We ran r²SCAN+rVV10 on C12H7Cl3 in P-1 and found that its hole eff. mass (6° from a) is 1.4 m₀ and its hole mass m$_{h}$ at 8° off the b-axis is 7.1 m₀.
When NdP3O9 in C2221 is calculated with DFT (r2SCAN), the b-axis hole mass m$_{h}$,b is 1.9 m₀ and the a-axis hole effective mass is 3.2 m₀.
We ran DFT (r2SCAN) on argyrodite Ag$_{8}$GeS$_{6}$ and found that its hole mass parallel to the c-axis is 1.8 m₀, its a-axis hole effective mass is 2.4 m₀ and its b-axis hole mass m$_{h}$,b is 3.9 m₀.
We ran DFT (r2SCAN) on orthorhombic RbSb$_{2}$C$_{2}$O$_{4}$F$_{5}$ in P2$_{1}$2$_{1}$2$_{1}$ and found that its b-axis hole mass m$_{h}$,b is 1.3 m₀ and its a-axis hole effective mass is 2.4 m₀.
We ran DFT (r2SCAN) on monoclinic Cs$_{2}$CO$_{3}$ (cesium carbonate) in P2$_{1}$/c and found that its hole mass 7° off [10−1] is 14 m₀.
When CoAu2InO6 in C2/c is calculated with r²SCAN+U, the b-axis hole mass m$_{h}$,b is 0.91 m₀, the valence-band hole effective mass at an angle of 12° to c is 6.5 m₀ and the hole effective mass m$_{h}$* at 12° from the (100) normal is 18 m₀.
We ran DFT (r2SCAN) on monoclinic LaCaSrSbO$_{6}$ in Pc and found that its b-axis hole mass m$_{h}$,b is 4.6 m₀, its a-axis hole effective mass is 5.3 m₀ and its hole effective mass m$_{h}$* normal to the (001) plane is 11 m₀.
We ran r²SCAN+rVV10 on monoclinic Bi$_{3}$Ca$_{6}$P in P2$_{1}$/c and found that its effective mass of holes at 17° to the ab-plane normal is 0.47 m₀, its b-axis hole mass m$_{h}$,b is 1.3 m₀ and its hole eff. mass (17° from a) is 2.8 m₀.
We ran r²SCAN+rVV10 on monoclinic WO$_{2}$Br$_{2}$ (tungsten dioxydibromide) in Cc and found that its hole mass parallel to the c-axis is 0.59 m₀, its hole effective mass perpendicular to the bc plane is 1.5 m₀ and its b-axis hole mass m$_{h}$,b is 12 m₀.
We ran r²SCAN+rVV10 on Ta4OTe9I4 in C2/c and found that its effective mass of holes at 9° to the ab-plane normal is 0.68 m₀, its b-axis hole mass m$_{h}$,b is 4.5 m₀ and its hole eff. mass (9° from a) is 6.8 m₀.
We ran r²SCAN+rVV10 on triclinic C$_{16}$H$_{11}$N$_{3}$ in P-1 and found that its hole eff. mass (19° from a) is 2.3 m₀, its hole mass 19° off [1−10] is 5.2 m₀ and its effective mass of holes at 11° to the ab-plane normal is 21 m₀.
We ran DFT (r2SCAN) on orthorhombic Nb$_{2}$SrLi$_{2}$O$_{7}$ in Cmcm and found that its hole mass parallel to the c-axis is 3.1 m₀, its b-axis hole mass m$_{h}$,b is 5.5 m₀ and its a-axis hole effective mass is 7.8 m₀.
When Cs2TiTeS2 in Cmcm is calculated with r²SCAN+rVV10, the b-axis hole mass m$_{h}$,b is 0.48 m₀, the hole mass parallel to the c-axis is 0.84 m₀ and the a-axis hole effective mass is 12 m₀.
We ran DFT (r2SCAN) on trigonal InCu$_{2}$GdO$_{4}$ in P-3m1 and found that its basal-plane hole effective mass is 2.4 m₀ and its hole mass parallel to the c-axis is 20 m₀.
When Rb3Ca2F7 in I4/mmm is calculated with DFT (r2SCAN), the basal-plane hole effective mass is 12 m₀ and the hole mass parallel to the c-axis is 42 m₀.
We ran r²SCAN+rVV10 on monoclinic NpCl$_{3}$F in C2/m and found that its b-axis hole mass m$_{h}$,b is 2.8 m₀, its hole eff. mass (4° from a) is 14 m₀ and its effective mass of holes at 4° to the ab-plane normal is 36 m₀.
We ran r²SCAN+rVV10 on monoclinic InK$_{2}$RbBr$_{4}$ in P2/m and found that its effective mass of holes at 4° to the ab-plane normal is 2.5 m₀, its b-axis hole mass m$_{h}$,b is 6.6 m₀ and its hole eff. mass (4° from a) is 7.0 m₀.
When monoclinic TmEr$_{2}$Tl$_{3}$Te$_{6}$ in C2/m is calculated with r²SCAN+rVV10, the hole effective mass m$_{h}$* normal to the (001) plane is 0.15 m₀, the a-axis hole effective mass is 0.28 m₀ and the b-axis hole mass m$_{h}$,b is 0.28 m₀.
When triclinic C$_{11}$H$_{13}$N$_{5}$O$_{4}$S in P-1 is calculated with r²SCAN+rVV10, the hole eff. mass (17° from a) is 4.2 m₀ and the hole mass m$_{h}$ at 2° off the b-axis is 17 m₀.
We ran r²SCAN+U+rVV10 on monoclinic K$_{2}$Co(CO$_{3}$)$_{2}$·4H$_{2}$O in P2$_{1}$/c and found that its b-axis hole mass m$_{h}$,b is 8.3 m₀.
When orthorhombic GaScBa$_{2}$Te$_{5}$ in Cmc2$_{1}$ is calculated with r²SCAN+rVV10, the b-axis hole mass m$_{h}$,b is 0.51 m₀, the hole mass parallel to the c-axis is 1.2 m₀ and the a-axis hole effective mass is 1.4 m₀.
We ran DFT (r2SCAN) on monoclinic Co$_{3}$N$_{22}$H$_{8}$ in P2$_{1}$/c and found that its b-axis hole mass m$_{h}$,b is 6.7 m₀, its effective mass of holes at 7° to the ab-plane normal is 18 m₀ and its hole eff. mass (7° from a) is 42 m₀.
We ran r²SCAN+U on orthorhombic VCaO$_{3}$ and found that its hole mass parallel to the c-axis is 4.7 m₀, its b-axis hole mass m$_{h}$,b is 4.8 m₀ and its a-axis hole effective mass is 5.0 m₀.
We ran r²SCAN+rVV10 on ordered NaHg$_{0.5}$Zn$_{0.5}$Br$_{3}$ in R32 and found that its basal-plane hole effective mass is 1.1 m₀ and its hole mass parallel to the c-axis is 40 m₀.